compound; space group; functional; result
NaEuPS₄; Ama2; DFT (r2SCAN); "mass density 3.40 g/cm^3; signed distance to the hull of all other phases (positive above) -6 meV atom⁻¹; cohesive energy (E_coh) 3.91 eV atom⁻¹"
IrPt2Zn5; Pnma; r2SCAN+rVV10; "mass density 13.68 g/cm^3; cohesive energy (E_coh) 3.93 eV atom⁻¹; electronic density of states at the Fermi level N(E_F) 0.342 per eV per atom"
2H-LiNbSe2; P63/mmc; DFT (r2SCAN); "mass density 5.87 g/cm^3; cohesive energy (E_coh) 4.51 eV atom⁻¹"
MnFePd2; I4/mmm; DFT (r2SCAN); "mass density 9.33 g/cm^3; signed distance to the hull of all other phases (positive above) 63 meV atom⁻¹; cohesive energy (E_coh) 4.30 eV atom⁻¹; electronic density of states at the Fermi level N(E_F) 0.52 per eV per atom"